DFT results

metal-insulator-metal stack (monoclinic HfO2(001), TaN(001) electrodes), added C atom (bonded to 1 Ta at 1.95 Å and 3 Hf at 2.19 to 2.37 Å; 2.2 Å into the monoclinic HfO2(001) from the electrode's outer plane) at C on O's site (2.2 Å into the monoclinic HfO2(001) from the electrode's outer plane) in a stack
functional: r²SCAN
remark: one small model of the interface; the stack has a lower, rebuilt form
Bader charge of C (ground state): -1.89 e
gain of electrons on the atom with a core hole (in the bands within about 1 eV of the Fermi level): 0.00

(0001) surface of β-Si3N4 with NH2 and NH coverages of 6.0 and 6.0 nm⁻², C atom (in a molecule with no bond to the surface; bonded to 3 H and C; one of 6 alike) of intact adsorbed SiH2(NHtBu)2, coverage 0.67 × 10¹⁴ cm⁻²
functional: r2SCAN on r2SCAN+rVV10 geometries
Bader charge of C (ground state): -0.04 e
Bader charge of C (with the core hole, counting its charge): -1.12 e
adsorbate's gain of Bader electrons with the core hole (which overstates the charge transfer): 0.05
range of the initial-state C 1s shifts over the like atoms (highest less lowest): 0.17 eV

amorphous Ta2O5 with 4.7 OH per nm², C atom (in C5H16NSi, which has no bond to the surface; bonded to 3 H and N; C-N 1.49 Å) of reacted SiMe3(NMe2) (turned into C5H16NSi (with H from the slab, with no bond to the surface)), coverage 0.79 per nm²
functional: r2SCAN on r2SCAN+rVV10 geometries
remark: one small patch, and a learned potential made the glass; the surface is metastable, as it has a lower form; other products may be lower
Bader charge of C (ground state): 0.24 e
Bader charge of C (with the core hole, counting its charge): -0.81 e
adsorbate's gain of Bader electrons with the core hole (which overstates the charge transfer): 0.08

cubic cobalt disilicide (Fm-3m), cleavage fracture on a (111) plane decorated with C_Si substitutional defects, fluorite prototype, 2.05 C/nm² or 1 per 4 primitive cells in the plane, uncharged cell, cleavage between planes with d = 1.53 Å, Si outermost on both fracture surfaces, C on the surface once the cleaved slab is relaxed
functional: r²SCAN
remark: r2SCAN probably overstates the clean faces' magnetism
Bader charge of C: -0.98 e
shortest C-Co distance: 1.795 Å
height of C above the outermost host atom: -0.30 Å

clean (110) surface of RuAl, C atom (bonded to 2 H, N and C) of intact adsorbed EtNH2, coverage 1.00 × 10¹⁴ cm⁻²
functional: r2SCAN on r2SCAN+rVV10 geometries
Bader charge of C (ground state): 0.33 e
Bader charge of C (with the core hole, counting its charge): -0.78 e
adsorbate's gain of Bader electrons with the core hole (which overstates the charge transfer): 0.40

bare 4H-SiC(11-20), C atom (bonded to 2 O and C, and to C of the surface) of intact adsorbed acetic acid, coverage 0.93 × 10¹⁴ cm⁻²
functional: r2SCAN on r2SCAN+rVV10 geometries
remark: at best metastable, as a reacted form is lower
Bader charge of C (ground state): 1.08 e
Bader charge of C (with the core hole, counting its charge): 0.00 e
adsorbate's gain of Bader electrons with the core hole (which overstates the charge transfer): 0.67

bare (001) surface of C54-TiSi2, C atom (bonded to 3 H and C, and to Ti of the surface) of intact adsorbed Ta(NtBu)(NEt2)3, coverage 0.64 × 10¹⁴ cm⁻²
functional: r2SCAN on r2SCAN+rVV10 geometries
remark: the thin slab distorts; the surface is metastable, as it has a lower form; partly dissociated, with a bond stretched by over 18%; at best metastable, as a reacted form is lower; a bond of the surface opens
Bader charge of C (ground state): -0.10 e
Bader charge of C (with the core hole, counting its charge): -1.13 e
adsorbate's gain of Bader electrons with the core hole (which overstates the charge transfer): 0.49

clean amorphous HfO2, C atom (in C2H5S; bonded to 3 H and C) of reacted EtSH (split into C2H5S (on Hf) and H (on O)), coverage 0.84 × 10¹⁴ cm⁻²
functional: r2SCAN on r2SCAN+rVV10 geometries
remark: one small patch, and a learned potential made the glass; other products may be lower
Bader charge of C (ground state): 0.06 e
Bader charge of C (with the core hole, counting its charge): -1.07 e
adsorbate's gain of Bader electrons with the core hole (which overstates the charge transfer): 0.17

pristine Rh(111), C atom (in CH3S; bonded to 3 H and S) of reacted MeSH (split into CH3S (on Rh) and H (on Rh)), coverage 1.01 × 10¹⁴ cm⁻²
functional: r2SCAN on r2SCAN+rVV10 geometries
remark: other products may be lower
Bader charge of C (ground state): -0.13 e
Bader charge of C (with the core hole, counting its charge): -1.10 e
adsorbate's gain of Bader electrons with the core hole (which overstates the charge transfer): 0.70

adsorbate-free cubic-phase TaN(100) with structural distortion, C atom (bonded to H and 2 C, and to Ta of the surface; C-C 1.38 to 1.46 Å, C-surface Ta 2.74 Å; one of 2 alike) of intact adsorbed CoCp2, coverage 0.65 × 10¹⁴ cm⁻²
functional: r2SCAN on r2SCAN+rVV10 geometries
remark: the thin slab distorts; the surface is metastable, as it has a lower form; partly dissociated, with a bond stretched by over 18%
Bader charge of C (ground state): -0.22 e
Bader charge of C (with the core hole, counting its charge): -1.29 e
adsorbate's gain of Bader electrons with the core hole (which overstates the charge transfer): 0.75
range of the initial-state C 1s shifts over the like atoms (highest less lowest): 0.12 eV

bare hexagonal La2O3(0001), C atom (in C4F3; bonded to 2 C, and to La of the surface) of reacted hexafluorobutadiene (split into 3 × F (on La) and C4F3 (on La and O)), coverage 0.83 per nm²
functional: r2SCAN on r2SCAN+rVV10 geometries
remark: other products may be lower
Bader charge of C (ground state): 0.18 e

clean (010) face of orthorhombic NiSi (Pnma, shortest axis b), C atom (in C2H6Pt; bonded to 3 H and Pt) of reacted Pt(MeCp)Me3 (split into C2H6Pt (on Ni and Si), C6H7 (on Ni and Si) and CH3 (on Si)), coverage 0.89 × 10¹⁴ cm⁻²
functional: r2SCAN on r2SCAN+rVV10 geometries
remark: the thin slab distorts; the surface is metastable, as it has a lower form; other products may be lower
Bader charge of C (ground state): -0.15 e
Bader charge of C (with the core hole, counting its charge): -1.08 e
adsorbate's gain of Bader electrons with the core hole (which overstates the charge transfer): 0.82

pristine Ru(0001), C atom (bonded to O and Co, and to 3 Ru of the surface; one of 4 alike) of intact adsorbed dicobalt hexacarbonyl tert-butylacetylene, coverage 0.63 × 10¹⁴ cm⁻²
functional: r2SCAN on r2SCAN+rVV10 geometries
remark: partly dissociated, with a bond stretched by over 18%
Bader charge of C (ground state): 0.48 e
Bader charge of C (with the core hole, counting its charge): -0.23 e
adsorbate's gain of Bader electrons with the core hole (which overstates the charge transfer): 1.11
range of the initial-state C 1s shifts over the like atoms (highest less lowest): 0.07 eV

clean (100) surface of TiN, C atom (in C6H5CoO; bonded to O and Co, and to Ti of the surface) of the adsorbed product of the step CoCp(CO)2 → Co(C5H5)(CO)* + CO*, coverage 0.86 × 10¹⁴ cm⁻²
functional: r2SCAN on r2SCAN+rVV10 geometries
remark: the product may have lower forms
Bader charge of C (ground state): 0.61 e
Bader charge of C (with the core hole, counting its charge): -0.08 e
adsorbate's gain of Bader electrons with the core hole (which overstates the charge transfer): 0.83

bare GaAs(110), C atom (bonded to 3 H and N; one of 10 alike) of intact adsorbed Ta(NMe2)5, coverage 0.74 per nm²
functional: r2SCAN on r2SCAN+rVV10 geometries
Bader charge of C (ground state): 0.44 e
Bader charge of C (with the core hole, counting its charge): -0.76 e
adsorbate's gain of Bader electrons with the core hole (which overstates the charge transfer): 0.16
range of the initial-state C 1s shifts over the like atoms (highest less lowest): 0.58 eV

pristine Co(0001), C atom (in CF; bonded to F, and to 3 Co of the surface) of reacted CF2 (split into CF (on Co) and F (on Co)), coverage 1.19 × 10¹⁴ cm⁻²
functional: r2SCAN on r2SCAN+rVV10 geometries
remark: other products may be lower
Bader charge of C (ground state): 0.14 e
Bader charge of C (with the core hole, counting its charge): -0.41 e
local spin moment of C (ground state): -0.12 μB
local spin moment of C (with the core hole): 0.14 μB
adsorbate's gain of Bader electrons with the core hole (which overstates the charge transfer): 1.28

α-cristobalite SiO2(101) with 4.9 single silanols per nm², C atom (in C4H9O2Sb; bonded to H, O and C) of the adsorbed product of the step O-Sb(OEt)2* + H → O-Sb(OEt)(OCHMe)* + H2 (earlier: Sb(OEt)3 binds at O-H and loses OEt as EtOH), coverage 0.61 per nm²
functional: r2SCAN on r2SCAN+rVV10 geometries
remark: the product may have lower forms; less sure, as electrons probably drifted into a level that the hole pulls down
Bader charge of C (with the core hole, counting its charge): -0.31 e
local spin moment of C (with the core hole): 0.47 μB
adsorbate's gain of Bader electrons with the core hole (which overstates the charge transfer): 0.09

metal-insulator-metal stack (monoclinic HfO2(001), Ti3AlC(001) electrodes), added C atom (bonded to 1 Al at 2.01 Å, 2 Hf at 2.11 to 2.20 Å and 2 Ti at 2.19 to 2.59 Å; 1.5 Å outside the electrode's outer plane) at C on O's site (1.5 Å outside the electrode's outer plane) in a stack
functional: r²SCAN
remark: one small model of the interface; atoms move off their sites; the stack's own moments are left out
Bader charge of C (ground state): -2.30 e

pristine Ti(0001), C atom (in C4MoO4; bonded to O and Mo) of reacted Mo(CO)6 (split into C4MoO4 (on Ti), C (on Ti), O (on Ti) and CO (on Ti)), coverage 0.84 × 10¹⁴ cm⁻²
functional: r2SCAN on r2SCAN+rVV10 geometries
remark: other products may be lower
Bader charge of C (ground state): 0.85 e
Bader charge of C (with the core hole, counting its charge): 0.20 e
adsorbate's gain of Bader electrons with the core hole (which overstates the charge transfer): 0.94

hydroxylated wurtzite ZnO(0001) (5.6 bridging OH/nm²), C atom (in C5H13InNO; bonded to 3 H and N; one of 2 alike) of the adsorbed product of the step O-InMe(dmp)* + H2O → O-In(OH)(dmp)* + CH4 (earlier: InMe2(dmp) binds at O-H and loses Me as CH4; dmp = 3-dimethylaminopropyl), coverage 0.92 × 10¹⁴ cm⁻²
functional: r2SCAN on r2SCAN+rVV10 geometries
remark: the slab has an unscreened polarization field; the product may have lower forms
Bader charge of C (ground state): 0.36 e
Bader charge of C (with the core hole, counting its charge): -0.78 e
adsorbate's gain of Bader electrons with the core hole (which overstates the charge transfer): 0.11
range of the initial-state C 1s shifts over the like atoms (highest less lowest): 0.09 eV

tetragonal ruthenium dioxide (P42/mnm), carbon in an interstitial position (C_i), most stable position, C coordination: 4 O
functional: r²SCAN
remark: run without spin, though r2SCAN would give the crystal moments
Bader charge of C: 2.08 e
Bader volume of C: 2.4 Å³

half-monolayer (2×1) phase of O in triply coordinated sites on Mo(110), C atom (in C4H10N; bonded to 3 H and C; C-C 1.51 Å) of reacted Hf(NEt2)4 (split into C12H30HfN3 (on O) and C4H10N (on Mo)), coverage 0.55 × 10¹⁴ cm⁻²
functional: r2SCAN on r2SCAN+rVV10 geometries
remark: other products may be lower
Bader charge of C (ground state): 0.02 e
Bader charge of C (with the core hole, counting its charge): -1.12 e
adsorbate's gain of Bader electrons with the core hole (which overstates the charge transfer): 0.45

bare Pd(111), C atom (bonded to 3 C, and to Pd of the surface) of intact adsorbed Ru(EtCp)2, coverage 0.95 per nm²
functional: r2SCAN on r2SCAN+rVV10 geometries
remark: partly dissociated, with a bond stretched by over 18%
Bader charge of C (ground state): -0.06 e
Bader charge of C (with the core hole, counting its charge): -1.09 e
adsorbate's gain of Bader electrons with the core hole (which overstates the charge transfer): 0.97

bare Al(111), C atom (in CO; bonded to O, and to 3 Al of the surface) of the adsorbed product of the step Co(C5H5)(CO)* → Co(C5H5)* + CO* (earlier: CoCp(CO)2 dissociates at its bond to CO), coverage 0.91 per nm²
functional: r2SCAN on r2SCAN+rVV10 geometries
remark: the product may have lower forms
Bader charge of C (ground state): -0.38 e
Bader charge of C (with the core hole, counting its charge): -0.88 e
adsorbate's gain of Bader electrons with the core hole (which overstates the charge transfer): 1.00